DFT results

Σ5 (310)[001] symmetric tilt GB in CsCl-type NiAl with Mn on Ni sites, GB solute coverage = 1.29 atoms nm⁻² by PBEsol (remark: not checked against measurements) -> ΔE_seg, most stable site, referenced to the like site in bulk NiAl (negative for binding) -0.43 eV